Simulation summary

ZnO (#160), neutral vacancy on the Zn sublattice (site 3 of 3), 24 atoms/cell; hybrid DFT (HSE06); theoretical widest gap near the Fermi level 1.708 eV; theoretical gap between filled and empty levels 0.164 eV; net spin moment of the cell 2 μB; largest spin moment on one atom 0.486 μB [experimental value: undoped ZnO (P63mc): band gap 3.37 eV (300 K)]